First-principles data

HSE06 run on In3Ga2P5 (space group Imm2, #44) finished: ΔEf = -0.39 eV per atom